Simulation summary

formula, system, theory, remark, result
an extra O atom in amorphous Cu50Zr50, "in one cell, at the highest saddle of the easiest endless path, with nearby atoms Zr 2.11, Zr 2.13, Cu 2.17, Zr 2.28, Zr 2.38 Å away, without zero-point energy", RPBE on rescaled r²SCAN geometries, not checked against measurements; for H in metallic glasses such barriers are mostly above the measured ones; a learned potential made the glass, per-atom activation energy of the permeation coefficient with spin-triplet O2 gas as the reference -3.55 eV; diffusion barrier 1.42 eV
additional B atom in a-W2N, "in one cell, at the highest saddle of the easiest endless path, with nearby atoms W 2.03, W 2.11, N 2.31, W 2.41, W 2.53 Å away, without zero-point energy", PBEsol on rescaled r²SCAN geometries, "not checked against measurements; a cell of the glass isn't fully settled; the settled glass's own saddles weren't calculated, which makes the barrier unsure; for H in metallic glasses such barriers are mostly above the measured ones; a learned potential made the glass", "permeation activation energy per atom, from α-rhombohedral B 1.27 eV; diffusion barrier 2.41 eV"
additional Br atom in a-W2N, "in one cell, at the highest saddle of the easiest endless path, with nearby atoms W 2.37, W 2.38, W 2.43, N 2.46, N 2.50, W 2.92, W 3.00 Å away, without zero-point energy", PBEsol on rescaled r²SCAN geometries, "not checked against measurements; the glass itself settled at a saddle, which makes this unsure; an unconverged hop may be higher; for H in metallic glasses such barriers are mostly above the measured ones; a learned potential made the glass", per-atom permeation barrier relative to gaseous Br2 5.06 eV
additional N atom in a-Ta50C25N25, "mean over cells, without zero-point energy", r²SCAN, "not checked against measurements; a cell of the glass isn't fully settled; the settled glass's own saddles weren't calculated, which makes the barrier unsure; leaves out a cell with no converged saddle; exchange with the host's own atoms wasn't searched, and may be easier; for H in metallic glasses such barriers are mostly above the measured ones; a learned potential made the glass", per-atom permeation barrier relative to gaseous N2 1.43 eV
an extra O atom in amorphous Ti38B25N37, "in one cell, at the highest saddle of the easiest endless path, with nearby atoms B 1.49, B 1.69, B 1.73, Ti 2.04, Ti 2.61 Å away, without zero-point energy", RPBE on rescaled r²SCAN geometries, not checked against measurements; for H in metallic glasses such barriers are mostly above the measured ones; a learned potential made the glass, per-atom activation energy of the permeation coefficient with spin-triplet O2 gas as the reference -0.57 eV
additional N atom in a-Ta50Si20N30, "in one cell, at the highest saddle of the easiest endless path, with nearby atoms Si 1.69, Ta 1.98, Ta 2.05 Å away, without zero-point energy", RPBE on rescaled r²SCAN geometries, "not checked against measurements; exchange with the host's own atoms wasn't searched, and may be easier; for H in metallic glasses such barriers are mostly above the measured ones; a learned potential made the glass", per-atom permeation barrier relative to gaseous N2 1.23 eV; diffusion barrier 2.29 eV
additional H atom in a-W36Si14N50, "in one cell, at the highest saddle of the easiest endless path, with nearby atoms Si 1.63, W 1.76, N 2.09 Å away, without zero-point energy", r²SCAN, not checked against measurements; for H in metallic glasses such barriers are mostly above the measured ones; a learned potential made the glass, per-atom permeation barrier relative to gaseous H2 1.26 eV; diffusion barrier 1.64 eV
an extra O atom in amorphous Zr41Si11N48, "in one cell, at the highest saddle of the easiest endless path, with nearby atoms Zr 2.01, Zr 2.04, Zr 2.14 Å away, without zero-point energy", PBEsol on rescaled r²SCAN geometries, not checked against measurements; for H in metallic glasses such barriers are mostly above the measured ones; a learned potential made the glass, per-atom activation energy of the permeation coefficient with spin-triplet O2 gas as the reference -2.21 eV
an extra F atom in amorphous Ru80P20, "in one cell, at the highest saddle of the easiest endless path, with nearby atoms Ru 2.09, Ru 2.16, Ru 2.19, Ru 2.24 Å away, without zero-point energy", RPBE on rescaled r²SCAN geometries, not checked against measurements; for H in metallic glasses such barriers are mostly above the measured ones; a learned potential made the glass, per-atom permeation barrier relative to gaseous F2 1.29 eV; diffusion barrier 1.90 eV
an extra He atom in amorphous WN, "mean over cells, without zero-point energy", PBEsol on rescaled r²SCAN geometries, not checked against measurements; for H in metallic glasses such barriers are mostly above the measured ones; a learned potential made the glass, "activation energy of permeation per atom, from He gas 3.71 eV; diffusion barrier 2.98 eV"
additional S atom in a-Ta2N, "in one cell, at the highest saddle of the easiest endless path, with nearby atoms Ta 2.25, Ta 2.34, Ta 2.38, Ta 2.44, Ta 2.53, Ta 2.78 Å away, without zero-point energy", PBEsol on rescaled r²SCAN geometries, not checked against measurements; an unconverged hop may be higher; for H in metallic glasses such barriers are mostly above the measured ones; a learned potential made the glass, per-atom activation energy of the permeation coefficient with spin-triplet S2 gas as the reference 0.34 eV
additional Br atom in a-Ru50Ta50, "in one cell, at the highest saddle of the easiest endless path, with nearby atoms Ru 2.43, Ta 2.49, Ta 2.50, Ru 2.53, Ta 2.62, Ru 2.70, Ru 2.76 Å away, without zero-point energy", PBEsol on rescaled r²SCAN geometries, not checked against measurements; for H in metallic glasses such barriers are mostly above the measured ones; a learned potential made the glass, per-atom permeation barrier relative to gaseous Br2 3.77 eV